* SrMg (space group No. 221), pressure: 4 GPa: PBEsol volume 30.5 Å^3/atom